Simulation summary

Formula & Symmetry & Functional & Result \\
\hline
VRh6Ir2 & C2/m & r2SCAN & enthalpy of formation -0.2 eV per atom \\
IrPdZnSn & I-4m2 & r2SCAN & real part of the relative permittivity at 633 nm -0.99; imaginary relative permittivity (2nk) at 633 nm 12 \\
AsOF & Cc & r²SCAN+rVV10 & C44 11.2 GPa; C55 3.7 GPa; C66 3.6 GPa; C15 2.1 GPa; C25 -0.6 GPa; C35 -4.1 GPa \\
TbVB4 & Pbam & r2SCAN & C11 504 GPa; C12 69.8 GPa; C13 106 GPa; C22 504 GPa; C23 114 GPa; C33 364 GPa \\